Calculations on AgKTe3Zr (space group P21/m) with r2SCAN+rVV10 yield a r2SCAN-BTE phonon thermal conductivity at 300 K, maximised over all directions of 1.76 W/(m K).
With HSE06, on the structure from r2SCAN+U, of the electrons alone, at long wavelengths, we obtain for BiFeMg2O6 (space group R3) a HSE06 refractive index of 2.183 and a Δn (HSE06) of 0.003.
Calculations on scheelite-type BaWO4 (space group I41/a) with r²SCAN yield an E_form of -2.88 eV per atom. When it is measured, the formation enthalpy is -402 kcal/mol (298 K).
With HSEsol, we obtain for Ca2H4Pd (space group Pnma) a computed energy band gap of 2.43 eV.
With r2SCAN+rVV10, we obtain for GeLi3Mg (space group R3m) a shear elastic modulus of 28 GPa and an E of 66 GPa.
Calculations on SiW (space group P213) with r2SCAN, from the Fermi surface yield an average plasma frequency of 4.12 eV.
With r2SCAN with independent particles and HSE06's gap, where absorption reaches 1 per μm, we obtain for orthorhombic perovskite calcium manganite an E(α = 1 μm⁻¹) of 2.64 eV.
With strained cells' stresses (r2SCAN+rVV10), we obtain for S2TeZn3 (space group Fdd2) a longitudinal elastic constant cl (input to AMSET) of 111 GPa.
With r2SCAN+rVV10, we obtain for InSn2S4 (space group C2/m) a total magnetic moment per atom of 0.00 Bohr magnetons per atom.
With G₀W₀@r2SCAN, we obtain for α-tin tungstate a G₀W₀ onset energy for fast impact ionization by hot electrons of 6.02 eV, a computed G0W0 band gap used for the impact ionization rates of 2.94 eV, an onset of fast hole impact ionization (II) in one-shot GW of 6.0 eV and a G0W0 quasiparticle lifetime of electrons 15 eV above the conduction band minimum of 0.94 fs. When SnWO4 (Pnna) is measured, the band gap is 1.7 eV (α (orthorhombic), indirect, approximate).
With r²SCAN, we obtain for Ca2HfO4 (space group Pbam) a bulk modulus B0 of 136 GPa.
With r2SCAN+rVV10, we obtain for Bi5Se5S2 (space group C2/m) an E_form of -0.37 eV per atom.
With r2SCAN+rVV10 with independent particles and HSE06's gap, we obtain for chalcopyrite copper gallium telluride a polarization-dependent absorption edge shift of 0.03 eV, an IPA optical dielectric constant of 10.15, a theoretical maximum solar cell efficiency for a film 500 nm thick of 30.7 % and an optical absorption coefficient α at 589 nm of 7.44 per μm. In the lab, it shows an electronic permittivity of 8 (298 K, from refractive index squared).
With r²SCAN, we obtain for ZnGeAsP (space group I212121) an atomic volume of 21.2 Å³ per atom.
Calculations on GeSSe (space group P21/c) with Boltzmann equation in r2SCAN+D4 yield a proportion of κL due to wave-like phonon tunnelling at 300 K (Boltzmann equation, r2SCAN) of 3.00 %, an average κL at 300 K (BTE, r2SCAN) of 2.37 W/(m K), a mean relative phonon linewidth at 300 K (dispersion-corrected r2SCAN) of 1.1 %, a worst-direction phonon thermal conductivity kph at 300 K (Boltzmann transport, r2SCAN) of 0.93 W/(m K) and a ratio of the largest to the smallest principal lattice thermal conductivity at 300 K in r2SCAN with van der Waals interactions of 4.2.
Calculations on AsCdP (space group Pna21) with r²SCAN yield a theoretical density of 4.78 g/cm3, a decomposition energy ΔEd (compound minus competing phases) of 26 meV atom⁻¹ and an energy of cohesion of 2.59 eV per atom.
With r²SCAN, we obtain for Mg8Ru (space group C2/m) (remark: the magnetic order is undecided) a total magnetic moment per atom of 0.03 Bohr magnetons per atom.
With Boltzmann equation in PET-MAD, on a structure that the potential relaxed and DFT didn't, with Ga's mass set to 50.9, we obtain for In3GaO6 (space group Ia-3) (temperature: 300, mass of: Ga, mass: 50.9) a direction-averaged lattice thermal conductivity κ_lat at 300 K from the phonon BTE with a machine learning potential and one element's atomic mass altered of 7.69 W/(m K), a lattice thermal conductivity along the most conductive direction at 300 K from the Boltzmann transport equation (machine-learned potential, atomic mass of one element changed) of 7.69 W/(m K), a phonon thermal conductivity κph in the lowest-κ direction at 300 K, from the Boltzmann equation with an ML potential and a modified mass for one element of 7.69 W/(m K), a ratio of maximum to minimum directional lattice thermal conductivity at 300 K from the Boltzmann transport equation with a machine learning potential and a modified atomic mass for one element of 1.00, a directionally averaged lattice thermal conductivity of the isotopically pure crystal at 300 K from the Boltzmann transport equation using a machine-learned interatomic potential, with a modified mass for one element of 7.70 W/(m K) and a mean relative phonon linewidth at 300 K (BTE, machine-learning potential, one element's mass changed) of 2.24 %.
Calculations on the (10-10) surface of wurtzite ZnSe (space group P63mc) with r2SCAN+rVV10 yield a VBM depth below vacuum of 5.93 eV. When ZnSe (F-43m) is measured, the ionisation energy is 6.82 eV (vacuum-cleaved surface).
Calculations on half-Heusler HfPdSn with phonons at Γ and the response to a field (r2SCAN) yield a low-frequency dielectric constant used as input to AMSET of 21.3 and a polar phonon effective energy ħω_eff of 24 meV.
Calculations on Ag2MgSnTe4 (space group I-42m) with an optimally tuned hybrid (PBE-based) yield an optimally tuned short-range exact-exchange fraction of 32.7 % and a quadratic spread of the Wannier function used to tune the functional of 3.13 Å².
Calculations on BaCu (space group Cmcm) with r2SCAN+rVV10 yield a theoretical density of 5.13 g/cm3, a decomposition energy ΔEd (compound minus competing phases) of 51 meV atom⁻¹, an energy of cohesion of 3.14 eV per atom and an electronic density of states at the Fermi level N(EF) of 0.65 per eV per atom.
With HSE06, we obtain for α-strontium metasilicate a computed energy band gap of 6.47 eV.
With r²SCAN, we obtain for Ba2MgSn6 (space group P-3m1) a transport spin polarization (negative if minority spins dominate) of 0.00 %, a smallest principal value of the plasma frequency tensor of 2.55 eV, a largest principal plasma frequency of 5.14 eV, a resistivity scaling figure of merit ρ0 × λ of 20.8 10⁻¹⁶ Ω m², a best-axis resistivity scaling figure of merit ρ0 × λ of 15.8 10⁻¹⁶ Ω m² and a worst-axis ρλ product of 55.8 10⁻¹⁶ Ω m².